Computed values

NH2/NH-terminated β-Si3N4(0001) (6.0 NH2 nm⁻², 6.0 NH nm⁻²), band of the symmetric N-C stretch of CH3 bonded to N (mixed with the rock of CH3 bonded to N; 2 modes per cell) at the reacting site after the step N-H* + HfCp(NMe2)3 → N-Hf(C5H5)(NMe2)2* + HNMe2, 1.5 nm² cell
functional: DFT-PBEsol
remark: the product may have lower forms
average bond length for the stretching mode: 1.448 Å

clean (2 × 1) Si(001) surface, band of the antisymmetric Si-H stretch of SiH2 bonded to Si (one mode per cell) at the reacting site after the step Si2H6(g) → Si2H5* + H* (at the two atoms of one dimer (bare Si and bare Si)), 2.4 nm² cell
functional: r2SCAN+rVV10
remark: the product may have lower forms
average bond length for the stretching mode: 1.485 Å
longitudinal interatomic force constant (Cartesian IFC) of the bond: 16.8 eV/Å²

α-cristobalite SiO2(101) surface with 4.9 single silanol groups per nm², band of the Si-O stretch of O bonded to Ru and Si (one mode per cell) at the reacting site after the step O-H* + Ru(EtCp)(dmpd) → O-Ru(EtCp)* + Hdmpd (dmpd = 2,4-dimethylpentadienyl), 1.6 nm² cell
functional: DFT-PBEsol
remark: the product may have lower forms
average bond length for the stretching mode: 1.604 Å